Calculated properties

LaCu2In in Fm-3m was studied in r2SCAN, where its bulk modulus K equals 79 GPa.

monoclinic FePS in P2_1/c was studied in r2SCAN, where its formation energy from the elements equals -0.46 eV/atom.

tetragonal Ce2RuZn4 in P4/nmm was studied in PBE, where its highest magnetic moment on any atom equals 0.91 Bohr magnetons, its saturation magnetization equals 0.00 T, its modulus of the electron spin polarization P(EF) equals 0.0 % and its E(lowest non-FM order) − E(FM) equals -5 meV per magnetic atom.

orthorhombic Mn2F5 in Cmcm was studied in r²SCAN+U, where its magnetic moment equals 0.00 μ_B/atom.

Within DD-r²SCANH with spin-orbit coupling, tetragonal LiLuO2 in I4_1/amd is found to have a theoretical band gap Eg of 7.18 eV.

Within r²SCAN+U, monoclinic Y2NiRuO6 in P2_1/c is found to have a mean atomic volume of 11.3 Å3/atom.

monoclinic CuCrZrSe4 in Cm was studied in r²SCAN+rVV10, where its magnetic moment equals 0.00 μ_B/atom.

Within PBE, tetragonal Ta2Ir2InSb in I-42d is found to have a theoretical Eg^dir of 0.71 eV.